Simulation summary

According to RPBE, an Ag2Au3K(10-10) slab in P6/mmm (remark: relaxed again to a volume 8% larger than its try's) has a RPBE-calculated adsorption energy E_ads for NH3 of -0.31 eV.